ScLa₂Tl₃S₆ [C2/m]; r2SCAN+rVV10; electrons per atom (filled shells, Tl 6s) 1.9; band centre from the valence band top (filled shells, Tl 6s) -4.48 eV; electrons per atom (filled shells, Tl 6p) 0.9; electrons per atom (filled shells, La 5d) 1.7; electrons per atom (filled shells, La 4f) 0.2; band centre from the valence band top (filled shells, La 4f) -1.79 eV
Ir₃Ca₂As₄ [Fmmm]; r2SCAN; electrons per atom (filled shells, Ir 5d) 7.9; band centre from the Fermi level (filled shells, Ir 5d) -3.59 eV; electrons per atom (filled shells, As 4s) 1.8; band centre from the Fermi level (filled shells, As 4s) -11.60 eV; electrons per atom (filled shells, As 4p) 3.7; band centre from the Fermi level (filled shells, As 4p) -4.15 eV
ZrCuBiS₄ [Imma]; r2SCAN; electrons per atom (filled shells, S 3p) 4.7; band centre from the valence band top (filled shells, S 3p) -3.20 eV
BeZnGe₂N₄ [I4̄]; r2SCAN; electrons per atom (filled shells, N 2p) 4.4; band centre from the valence band top (filled shells, N 2p) -3.19 eV
Pd3Pt2Bi2 [C2/m]; r2SCAN; electrons per atom (filled shells, Bi 6p) 3.0; band centre from the Fermi level (filled shells, Bi 6p) -4.02 eV
GaTi₂N [P6₃/mmc]; r2SCAN; electrons per atom (filled shells, Ti 3d) 2.7; band centre from the Fermi level (filled shells, Ti 3d) -2.64 eV; electrons per atom (filled shells, Ga 4s) 1.2; band centre from the Fermi level (filled shells, Ga 4s) -6.38 eV; electrons per atom (filled shells, Ga 4p) 2.3; band centre from the Fermi level (filled shells, Ga 4p) -3.04 eV
Ni₆CoFe₂Y₃ [R3̄m]; r2SCAN; electrons per atom (filled shells, Y 4d) 2.3; band centre from the Fermi level (filled shells, Y 4d) -2.53 eV; electrons per atom (filled shells, Fe 3d) 6.7; band centre from the Fermi level (filled shells, Fe 3d) -3.12 eV; electrons per atom (filled shells, Co 3d) 7.9; band centre from the Fermi level (filled shells, Co 3d) -1.80 eV
HfSc₃Na₃O₈ [R3̄m]; r2SCAN; electrons per atom (filled shells, Sc 3d) 1.2; band centre from the valence band top (filled shells, Sc 3d) -2.09 eV; electrons per atom (filled shells, Hf 5d) 1.8; band centre from the valence band top (filled shells, Hf 5d) -2.69 eV; electrons per atom (filled shells, O 2p) 5.0; band centre from the valence band top (filled shells, O 2p) -1.59 eV
ThGeO₄ [I4₁/a]; r2SCAN; electrons per atom (filled shells, Th 6d) 1.3; band centre from the valence band top (filled shells, Th 6d) -2.89 eV; electrons per atom (filled shells, Th 5f) 0.6; band centre from the valence band top (filled shells, Th 5f) -1.78 eV; electrons per atom (filled shells, Ge 4s) 0.6; band centre from the valence band top (filled shells, Ge 4s) -6.56 eV
RuTe₈Cl₂ [C2/c]; r2SCAN+rVV10; electrons per atom (filled shells, Cl 3p) 5.6; band centre from the valence band top (filled shells, Cl 3p) -2.62 eV
RbTl2BiF6 [P21/c]; r2SCAN; electrons per atom (filled shells, Rb 4p) 6.0; band centre from the valence band top (filled shells, Rb 4p) -8.49 eV; electrons per atom (filled shells, Tl 6s) 1.9; band centre from the valence band top (filled shells, Tl 6s) -2.50 eV; electrons per atom (filled shells, Tl 6p) 0.4; band centre from the valence band top (filled shells, Tl 6p) -2.93 eV
C₁₂H₃₂S₂Si₄ [P1̄]; r2SCAN+rVV10; electrons per atom (filled shells, Si 3p) 2.2; electrons per atom (filled shells, C 2p) 3.6; band centre from the valence band top (filled shells, C 2p) -4.88 eV; electrons per atom (filled shells, H 1s) 0.6; band centre from the valence band top (filled shells, H 1s) -5.26 eV; electrons per atom (filled shells, S 3p) 4.2
Cs₂N₃I [P4/mbm]; r2SCAN+rVV10; electrons per atom (filled shells, Cs 5p) 6.0; band centre from the valence band top (filled shells, Cs 5p) -7.13 eV; electrons per atom (filled shells, N 2p) 3.3; band centre from the valence band top (filled shells, N 2p) -3.77 eV; electrons per atom (filled shells, I 5p) 5.7; band centre from the valence band top (filled shells, I 5p) -0.70 eV
Pd₃CoCs₂F₁₂ [P1̄]; r2SCAN+U; electrons per atom (filled shells, F 2p) 5.6; band centre from the valence band top (filled shells, F 2p) -4.33 eV
Ba2GaSbO [P21/m]; r2SCAN+rVV10; electrons per atom (filled shells, Sb 5s) 1.7; band centre from the valence band top (filled shells, Sb 5s) -8.92 eV; electrons per atom (filled shells, Sb 5p) 4.3; band centre from the valence band top (filled shells, Sb 5p) -1.92 eV; electrons per atom (filled shells, O 2p) 5.1; band centre from the valence band top (filled shells, O 2p) -3.99 eV
Y2CuGaGe2 [Pmm2]; r2SCAN; electrons per atom (filled shells, Ga 4p) 2.3; band centre from the Fermi level (filled shells, Ga 4p) -3.74 eV; electrons per atom (filled shells, Ge 4s) 1.3; band centre from the Fermi level (filled shells, Ge 4s) -9.25 eV; electrons per atom (filled shells, Ge 4p) 3.2; band centre from the Fermi level (filled shells, Ge 4p) -3.09 eV
LaAg4Al8 [I4/mmm]; r2SCAN; electrons per atom (filled shells, Al 3p) 2.2; band centre from the Fermi level (filled shells, Al 3p) -4.07 eV
AgPt₉Sc₂ [P4/mmm]; r2SCAN; electrons per atom (filled shells, Sc 3d) 1.8; band centre from the Fermi level (filled shells, Sc 3d) -3.15 eV; electrons per atom (filled shells, Pt 5d) 9.0; band centre from the Fermi level (filled shells, Pt 5d) -3.27 eV; electrons per atom (filled shells, Ag 4d) 9.8; band centre from the Fermi level (filled shells, Ag 4d) -4.36 eV
Ti4GeN2S [P-6m2]; r2SCAN; electrons per atom (filled shells, N 2p) 4.1; band centre from the Fermi level (filled shells, N 2p) -5.69 eV; electrons per atom (filled shells, S 3p) 4.6; band centre from the Fermi level (filled shells, S 3p) -5.55 eV
Yb2SnNbO6 [C2/m]; r2SCAN; electrons per atom (filled shells, Sn 5p) 0.9; band centre from the Fermi level (filled shells, Sn 5p) -5.49 eV; electrons per atom (filled shells, Nb 4d) 2.5; band centre from the Fermi level (filled shells, Nb 4d) -6.01 eV; electrons per atom (filled shells, O 2p) 4.9; band centre from the Fermi level (filled shells, O 2p) -4.69 eV
Ag₃Ca [R3̄m]; r2SCAN; electrons per atom (filled shells, Ag 4d) 9.9; band centre from the Fermi level (filled shells, Ag 4d) -4.97 eV
Fe₃LaBa₂O₈ [P4/mmm]; r2SCAN+U; electrons per atom (filled shells, Fe 3d) 5.7; band centre from the valence band top (filled shells, Fe 3d) -6.12 eV; electrons per atom (filled shells, O 2p) 5.1; band centre from the valence band top (filled shells, O 2p) -3.00 eV
C₅H₄CuN₂O₄ [P2₁/c]; r2SCAN+rVV10; electrons per atom (filled shells, N 2p) 3.6; band centre from the valence band top (filled shells, N 2p) -6.26 eV; electrons per atom (filled shells, H 1s) 0.6; band centre from the valence band top (filled shells, H 1s) -7.84 eV
La6IrPt2Br3 [C2/m]; r2SCAN+rVV10; electrons per atom (filled shells, La 5d) 2.0; band centre from the Fermi level (filled shells, La 5d) -2.58 eV; electrons per atom (filled shells, La 4f) 0.2; band centre from the Fermi level (filled shells, La 4f) -2.77 eV; electrons per atom (filled shells, Ir 5d) 7.9; band centre from the Fermi level (filled shells, Ir 5d) -3.07 eV